Simulation summary

- Zr3AlN (space group Cmcm, #63), uniaxial [001] strain of +1.5%: PBEsol volume 17.2 Å³ per atom